DFT results

single O₂ molecule in an interstitial position in amorphous 1:3 In-Zn oxide, EF at CBM, vs. O₂(g), site bordering a void, molecular O₂ with S = 1 for q = 0, one O without metal bonds, the other with O–Zn bond length 2.47 Å / r2SCAN meta-GGA (remark: a learned potential made the glass; not checked against measurements, and a related check on crystals missed; without dispersion; one site in one model) / formation energy in charge state 0: 0.73 eV / formation energy in charge state -1: 0.55 eV
hcp titanium, S_Ti defect / DFT (PBEsol) (remark: this method missed its lab check) / P_min, lowest principal value of the elastic dipole tensor Pij (P > 0 for expansion): -14.4 eV / intermediate eigenvalue of the elastic dipole tensor (positive for lattice expansion): -10.1 eV / largest principal value of the elastic dipole tensor (positive for lattice expansion): 7.2 eV
dissociation of adsorbed Ir(CH₂CHCH₂)(CO)₃ into adsorbed Ir(CH₂CCH₂)(CO)₃ and an adsorbed H atom on Si-terminated IrSi(011) (axes b < a < c) / harmonic transition-state theory on optB88-vdW//rev-vdW-DF2 (remark: the same calculation in rev-vdW-DF2 missed its lab check on barriers) / log10 of the forward rate constant in s⁻¹ at 200 °C: -0.3 / log10 of the forward rate constant in s⁻¹ at 300 °C: 2.1 / log10 of the forward rate constant in s⁻¹ at 400 °C: 3.8 / base-10 logarithm of the per-site reverse rate constant in s⁻¹ at 300 °C and unit coverages: 0.0 / log10 of the reaction probability per gas-surface collision at 300 °C: 0.0
hydroxylated m-ZrO₂(-111) slab carrying 4.5 bridging OH per nm², reaction O-H* + Ru(PhEt)(Et-chd) → O-Ru(PhEt)(Et-chd·H)* (Ru(PhEt)(Et-chd) = (1-ethyl-1,4-cyclohexadiene)(ethylbenzene)ruthenium), 1.33 nm² surface unit cell / rev-vdW-DF2//r²SCAN+rVV10 (remark: r2SCAN+rVV10 missed its lab check on barriers; a lower path may exist) / energy barrier with respect to the adsorbed state: 1.29 eV / ΔETS (vs. separated reactants): 0.41 eV
Os substitutional at the W site of freestanding single-layer 2H-WS₂ / HSE06 hybrid DFT (remark: a charge is only barely stable; such values missed their lab check) / (2+/+) charge transition level above the VBM: 0.08 eV / (2+/+) charge transition level below the CBM: 2.29 eV / ε(+2/+1) − E_vac: -6.04 eV
polar o-HfO₂ with 3.12% of the cations replaced by Mg and 1.56% of the O sites left vacant as compensation, uniform switching with polar-spacer interchange, (001) film, ε_biax = +1%, one quasirandom Hf₃₁MgO₆₃ cell / DFT-LDA (remark: not checked against measurements) / ferroelectric switching energy barrier: 45.1 meV per formula unit / energy of the switched state relative to the initial state, with the dopant sites unchanged: 16.8 meV per formula unit / switched charge density along c divided by two (Ps): 51.1 μC/cm²
bare Cu(111), surface Cu atom (bonded to 9 Cu, and to N of the adsorbate; 0.1 Å above the adsorbate-free surface's top heavy atom; one of 3 alike) beside intact adsorbed NO, coverage 1.14 per nm² / r²SCAN+rVV10 / d_min(Cu–Cu): 2.49 Å / longest Cu–Cu bond length: 2.61 Å / surface–adsorbate Cu–N bond length: 1.97 Å
isolated neutral Be–K atom pair, collision: head-on, energy: CM frame, electronic state: lowest found / scalar-relativistic Hartree-Fock (remark: not checked against measurements) / distance of closest approach at 1 eV: 2.505 Å / distance of closest approach at 3 eV: 1.961 Å / distance of closest approach at 10 eV: 1.345 Å / distance of closest approach at 30 eV: 1.022 Å / distance of closest approach at 100 eV: 0.713 Å / distance of closest approach at 300 eV: 0.4591 Å
dissociative electron attachment to gas-phase C₂F₃ yielding C₂F₂⁻ + F, parent molecule: trifluorovinyl radical / B2GP-PLYP-D3(BJ)//ωB97X-D3(BJ) (remark: not checked against measurements) / reaction threshold energy from thermochemistry at 0 K: 2.51 eV
orthorhombic ZrNiH (space group Cmcm), r2SCAN cell and atomic positions, with b > c > a / LAK / average carrier speed at the Fermi level: 4.77 ×10⁵ m/s
monoclinic HfO2 (space group P21/c), Co on Hf's site, charge 0, spin 5/2, about C1 symmetry, nucleus: O with 1 Co at 2.11 Å and 3 Hf at 2.14 to 2.26 Å, 2.11 Å from the atom with the most spin / HSE06 hybrid DFT (remark: a lower, rearranged state exists) / PAW-sphere p spin population of the atom: 0.092 electrons
amorphous Ga2O3, Ga atom (neighbours O at 1.86, 1.88, 1.88 and 1.90 Å; nearest metal Ga at 2.89 Å; 4.12 Å from the defect) at an O vacancy holding one H (charge 0; as H on metal; the missing O was bonded to 2 Ga; nearest metals Ga at 1.2 Å, Ga at 2.2 Å, Ga at 3.2 Å, Ga at 3.5 Å and Ga at 3.5 Å) / r2SCAN meta-GGA (remark: a learned potential made the glass; this form is never the stable one in HSE06) / s-like net spin within the atom's PAW radius: 0.005 electrons / atomic p spin population (PAW sphere): 0.004 electrons / on-site d spin population (PAW sphere): 0.000 electrons
melt-quenched amorphous InGaZnO₄ (quench rate 270 K/ps), In atom (bonded to 5 O; 3.23 Å from the defect) at an O vacancy holding two H (charge 0; as two H on metals; the missing O was bonded to 2 In and 2 Ga; nearest metals Ga at 1.8 Å, In at 2.1 Å, Ga at 2.4 Å, In at 2.5 Å and In at 3.6 Å) / HSE06 on r²SCAN geometries (remark: such values missed their lab check, which had only other elements; a learned potential made the glass; the sign means little, as η is near 1) / quadrupole coupling constant C_Q of ¹¹⁵In: -251 MHz
a-Al₂O₃ on a-In₃GaZn₂O₈, model's only O atom bonded to two Al in the amorphous Al2O3 in a stack / PBEsol on HSE06 geometries (remark: atoms' shifts narrowly missed their lab check; one small model of the interface; includes this model's interface dipole) / O 1s ΔBE (initial state) vs. the a-In₃GaZn₂O₈ interior average: -1.48 eV
the gas-phase dissociation Si(allyl)Me3 → SiMe3 + allyl / B2GP-PLYP-D3(BJ)//ωB97X-D3(BJ) (remark: not checked against measurements) / bond cleavage energy at 0 K: 3.24 eV
amorphous Si3N4 with 4.3 NH2 and 4.3 NH per nm², reaction CF3C2H4SH → C3H4F3S* + H* (by S-H scission, opening one of the surface's Si-N bonds), 1.16 nm² cell, gas at 10 Pa / transition-state theory on rev-vdW-DF2//r²SCAN+rVV10 (remark: this method missed its lab check on sticking probabilities; its edge-sharing tetrahedra may be unusually reactive; one patch of a glass that a learned potential made; the slab has a lower form; with estimated vibrations) / decadic logarithm of the rate coefficient in s⁻¹ for reaction out of the adsorbed state at 250 °C: 5.2
cubic silicon (Si) (space group Fd-3m), (311) slab, 18.0 Å slab model cut between planes separated by 0.41 Å, atomic positions optimized in a (1×1) cell / r2SCAN meta-GGA / vacuum work function: 4.3 eV; vs experimental value: Si (diamond, Fd-3m): work function = 4.8 eV (300 K)
surface reaction CHC(C)C_ads → CCC_ads + CH_ads over Ru(10-15) / optB88-vdW//rev-vdW-DF2 (remark: the same calculation in rev-vdW-DF2 missed its lab check) / activation barrier relative to the adsorbed reactant: 0.61 eV
Hf(NEtMe)4 adsorbed on hydroxylated α-Al2O3(0001), with 15.3 bridging OH per nm², not dissociated, surface concentration 0.73E14 cm-2 / r²SCAN+rVV10 / Q_Bader(adsorbate), net: 0.04 e / adsorption-induced change in vacuum level, ΔE_vac: -0.19 eV
amorphous SiO₂ terminated with free OH groups at 1.4 per nm², etch step (*O)2SiF2 + HF(g) + HF(g) → (*O)SiF3 + *OH + HF(g) (HF breaking the Si-O back bond, with a second HF as the proton's relay; once the site has reacted with 1 HF), Si center, neighbors before reaction F (1.58 Å), F (1.58 Å), O (1.59 Å) and O (1.60 Å), scission of the 1.60 Å bond, 1.45 nm² cell / rev-vdW-DF2//r²SCAN+rVV10 (remark: not checked against measurements; one patch of a glass that a learned potential made; one site of one small amorphous model; the surface is metastable, as it has a lower form) / ΔE (separated reactants → separated products): -0.32 eV / ΔEr for the most favorable site identified (isolated reactants → isolated products): -0.57 eV / reaction energy from separated reactants to adsorbed products: -0.80 eV
Ir (space group Fm-3m), slip by 1/2[1-10] on (110) / r2SCAN meta-GGA (remark: not checked against measurements) / unstable stacking-fault energy, relaxed only along the normal: 1421 mJ/m² / position of the unstable stacking fault as a fraction of the slip vector (normal relaxation only): 0.5 / ideal shear strength (atoms relaxed only normal to the slip plane): 21.26 GPa
F on O's site in amorphous In-Zn oxide (In:Zn = 1:2), charge -1, as a fluoride ion, with two electrons trapped near it, with F bonded to In at 2.27 Å, In at 2.30 Å, In at 2.38 Å / r2SCAN meta-GGA (remark: a learned potential made the glass; the ion has left its site, so it's more like an interstitial near a neutral vacancy) / wavenumber of the highest harmonic normal mode of the defect in a frozen host: 330 cm⁻¹ / q_Bader of that F: -0.82 e
gas-phase reaction RhCp(C2H4)(CO) → RhCp(C2H4) + CO / a collision-limit estimate on ωB97M(2)//PBE0-D3(BJ) (remark: not checked against measurements) / upper bound on log10(k∞/s⁻¹) at 200 °C: -5.8 / upper bound on log10(k∞/s⁻¹) at 300 °C: -1.6 / upper bound on log10(k∞/s⁻¹) at 400 °C: 1.2
monoclinic P21/c polymorph of HfO₂ doped with aluminum (12.5% of metal sites, each cation plane normal to the polar phase's b axis filled before the adjacent one is started) and compensated by oxygen vacancies (3.12% of oxygen sites), unstrained Hf₂₈Al₄O₆₂ supercell / r²SCAN+rVV10 / mean qB(Al): 2.59 e / mean qB(Hf): 2.72 e / mean qB(O): -1.40 e
NbSi2 (space group P6222), 0.2 at.% excess Nb / r²SCAN + transition-state theory with r²SCAN vibrations (remark: this method missed its lab check on diffusion in compounds; a lower path may exist) / Ea(Si, ⊥ c, 300 °C) for net transport, non-tracer: 1.79 eV / log10 D of Si (D in cm²/s, net transport, not tracer) at 100 °C, perpendicular to the c axis: -27.0 / log10 D of Si (D in cm²/s, net transport, not tracer) at 300 °C, perpendicular to the c axis: -18.5 / log10 D of Si (D in cm²/s, net transport, not tracer) at 400 °C, perpendicular to the c axis: -16.2 / D0,⟂c(Si), net-transport diffusion coefficient, not tracer: 0.002 cm²/s / activation volume of the non-tracer, net-transport diffusivity of Si within the ab plane: 0.76 atomic volumes
adsorbate-free (111) surface of CoSi₂ with Si/Co/Si as its top three atomic layers, C atom (bonded to 3 H and Al, and to Co of the surface) of intact adsorbed AlMe3, surface coverage 0.91 nm⁻² / r²SCAN+rVV10 (remark: at best metastable, as a reacted form is lower) / shortest C-H bond distance: 1.09 Å / maximum C–H bond length: 1.12 Å / C–Al bond length: 2.21 Å / C(adsorbate)-Co(surface) bond distance: 2.14 Å / vertical distance above the highest heavy atom of the adsorbate-free surface: 1.9 Å
Rh_Zr substitutional defect in amorphous Cu₅₀Zr₅₀, sample mean, one value per site / r2SCAN meta-GGA (remark: not checked against measurements; a learned potential made the glass; only 1 site gave a value) / substitutional energy with respect to bulk rhodium and bulk zirconium: -0.55 eV
reaction MoCl₅(SH)(g) + e⁻ → MoCl₅⁻(g) + SH⁺(g) + e⁻ / r²SCAN-D4//ωB97X-D3(BJ) (remark: not checked against measurements) / reaction threshold energy from thermochemistry at 0 K: 7.44 eV
the gas-phase dissociative electron attachment e⁻ + OsOCl3 → OsCl3⁻ + O / PBE0-D3(BJ)//ωB97X-D3(BJ) (remark: not checked against measurements) / reaction threshold energy from thermochemistry at 0 K: 2.19 eV
wurtzite gallium nitride (space group P6₃mc), (In_Ga–Vac_N) defect complex, charge +1, atom: N with 3 Ga at 1.92 to 1.94 Å and 1 In at 2.16 Å, 2.2 Å from the defect / r2SCAN meta-GGA (remark: the vacancy's electrons may be shared out unevenly) / net Bader charge on N in the ground state: -1.59 e / change in N Bader charge relative to the perfect crystal: 0.02 e
amorphous In-Ga-Zn oxide (In:Ga:Zn = 5:1:3), O atom (bonded to 4 In; 3.09 Å from the defect) at interstitial H (charge +1; as a hydroxyl; nearest metals Zn at 2.2 Å, Ga at 2.5 Å, In at 2.7 Å, In at 2.7 Å and In at 2.7 Å) / HSE06 on r²SCAN geometries (remark: such values missed their lab check; a learned potential made the glass; the structure isn't a minimum in HSE06; the sign means little, as η is near 1) / ¹⁷O C_Q: 2.53 MHz
hydrogen-terminated Si(001)-2×1 surface, reaction GeCl2(g) + H* → GeHCl2* (insertion in a surface bond) at a surface Ge atom next to Ge, 2.36 nm² surface cell / transition-state theory on rev-vdW-DF2//r²SCAN+rVV10 (remark: not checked against measurements) / log10 of the rate constant (s⁻¹) for reaction from the adsorbed state at 800 °C: 7.2 / log10 of the rate constant (s⁻¹) for reaction from the adsorbed state at 1000 °C: 8.1